A (010) slab of HfSiO4 (hafnium orthosilicate) (Cmmm) (6.5 Å film) was studied in DFT (PBE), where its theoretical band gap Eg equals 2.1 eV. In experiments on bulk HfSiO4 (amorphous), the band gap is 6.0 eV.